First-principles data

| crystal | system | functional | remark | result |
|---|---|---|---|---|
| clean Ru(0001) | reaction [C8H17S]* + Ru(tmm)(CO)3 → [C8H17S]Ru(tmm)(CO)2* + CO (Ru(tmm)(CO)3 = tricarbonyl(trimethylenemethane)ruthenium) at a full inhibitor layer of 1-octanethiol (bound by OctSH → C8H17S* + ½ H2; 5.7 per nm²), 1.57 nm² supercell | r²SCAN+rVV10 | not checked against measurements; from a constrained structure, not a true saddle | transition-state energy relative to the separated reactants 3.03 eV; activation energy from the adsorbed state 3.34 eV |
| amorphous SiO₂ with 4.1 OH/nm² | reaction Co(CO)3(NO) → Co(CO)2(NO)* + CO at a full inhibitor layer of (dimethylamino)trimethylsilane (bound by SiMe3(NMe2) + H* → SiC3H9* + C2H7N; 2.8 per nm²), 1.45 nm² supercell | HSE06-D3(BJ)//r²SCAN+rVV10 | not checked against measurements; its electronic state is in doubt; one patch of a glass that a learned potential made; the slab has a lower form | transition-state energy relative to the separated reactants 0.95 eV; activation energy from the adsorbed state 1.43 eV; shift of the transition-state energy by the inhibitor, inhibited less uninhibited surface, each at its best site 0.33 eV; energy change of reaction from isolated reactants to adsorbed products 0.96 eV; reaction energy to the fully separated products, referenced to the separated reactants 1.09 eV |